DFT results

formula & functional & remark & result \\
\hline
amorphous Ga37Sn33Zn30 oxide & DFT (r2SCAN) & a learned potential made the glass & static k value 13.6 \\
non-crystalline Ge0.26Si0.33Se0.41 & r2SCAN with HSE06's shift & a learned potential made the glass; this method failed a lab check: Tauc gap, between like materials & theoretical Tauc gap 1.28 eV \\
non-crystalline Sn0.53In0.2W0.18Al0.09O2.035 & DFT (r2SCAN) & a learned potential made the glass & static k value 16.3 \\
non-crystalline Ge0.49Te0.11Se0.22S0.18 & r2SCAN+rVV10 & a learned potential made the glass & ρ 4.567 g/cm3; Young's modulus of elasticity 31.1 GPa; ⟨CN⟩ 2.95; average bond length 2.480 Å; formation energy per atom (E_form) -0.101 eV/atom \\